When the gas-phase dissociative ionization e⁻ + ZnH(NHtBu) → Zn(NHtBu) + H⁺ + 2 e⁻ is calculated with PBE0-D3(BJ)//ωB97X-D3(BJ) (remark: not checked against measurements), the thermochemical threshold E<sub>th</sub>(0 K) is 16.98 eV.

When the reaction Mo(cht)(CO)2* + H2 → Mo(cht)(CO)(H2)* + CO on Si<sub>3</sub>N<sub>4</sub> (amorphous, 4.3 NH<sub>2</sub>/nm² and 4.3 NH/nm²) with the adsorbate from Mo(cht)(CO)<sub>3</sub> → Mo(cht)(CO)<sub>2</sub>* + CO (lateral cell area 1.16 nm², under 10 Pa of gas) is calculated with transition-state theory on r2SCAN+rVV10 (remark: not checked against measurements; its edge-sharing tetrahedra may be unusually reactive; one patch of a glass that a learned potential made; the slab has a lower form; with estimated vibrations), the base-10 logarithm of the Arrhenius A factor for reaction from the adsorbed precursor state in s⁻¹ at 250 °C is 11.6 and the log10 of the surface reaction rate constant relative to the adsorbed state, k in s⁻¹, T = 250 °C is -7.6.

When the gas-phase dissociative electron attachment e⁻ + Al(CH2SiMe3)Cl2 → Al(CH2SiMe3)Cl + Cl⁻ is calculated with PBE0-D3(BJ)//ωB97X-D3(BJ) (remark: not checked against measurements), the thermochemical threshold E<sub>th</sub>(0 K) is 1.46 eV.

We ran ωB97X-D3(BJ) on gaseous SnH3(iPr)⁺ (doublet, in loosely held pieces, cation of: trihydrido(isopropyl)tin) and found that its shortest d(Sn–H) is 1.739 Å and its shortest d(Sn–C) is 2.254 Å.

We ran r2SCAN+rVV10 with PBEsol's Born charges and ε∞ on RP-phase Sr<sub>2</sub>TiO<sub>4</sub> co-doped with 2 La at the Sr site and 2 Sc at the Ti site per 4 f.u. (lowest arrangement found, stress-free, space group Pc, the ideal Ruddlesden-Popper cell's axes a ≤ b, single domain at 0 K and fixed strain) (remark: this method missed its lab check) and found that its lowest eigenvalue of ε(0) is 19.4, its intermediate principal static dielectric constant is 26.5 and its largest principal static dielectric constant is 31.5.

We ran DFT-r2SCAN on an O atom (bonded to 2 In and 2 Ga; 4.00 Å from the defect) at interstitial H (charge +1; as a hydroxyl; nearest metals Ga at 2.5 Å, In at 2.6 Å, In at 2.7 Å, In at 2.9 Å and Ga at 2.9 Å) in amorphous InGaZnO<sub>4</sub> (a-InGaZnO<sub>4</sub>) (remark: not checked against measurements; a learned potential made the glass; includes a lasting rearrangement of the glass; without the cell's charged background, about 0.2 eV higher per unit of positive charge; with the core hole its sign may differ) and found that its ΔE<sub>B</sub>(O 1s, initial state) with respect to the pristine-film O average is 0.54 eV and its initial-state ΔBE(O 1s) vs. the same atom without the defect is -0.07 eV.

When thermal ALD of Rh on Rh(111) from Rh(CH2CHCHCH2)Cp, then O2, then H2 (doses: 10 Pa for 2 s then 100 Pa for 10 s then 100 Pa for 10 s, with 5 s purges) is calculated with a mean-field microkinetic model on rev-vdW-DF2 (worse than guessing on published processes) (remark: this model missed its lab check; the precursor already loosens a ligand as it lands; the model has no sink for the precursor's carbon, so any that stays limits growth; self-limited growth), the net Rh growth per cycle at 200 °C is 2.5 atoms/nm², the net Rh growth per cycle at 300 °C is 1.9 atoms/nm² and the net Rh growth per cycle at 400 °C is 1.9 atoms/nm².

We ran DFT-r2SCAN on C on O's site next to Mg on Hf's site in monoclinic HfO2 [P21/c] (charge +2, at a 3-fold site of O, C1 symmetry, atom: the defect's C, with 2 O, 1 Mg and 2 Hf as neighbours) and found that its largest eigenvalue of the on-site force-constant matrix (all other atoms held fixed) is 49.5 eV/Å², its self-force constant along the middle principal axis with the rest of the lattice frozen is 34.9 eV/Å² and its on-site IFC (softest axis, other atoms fixed) is 12.3 eV/Å².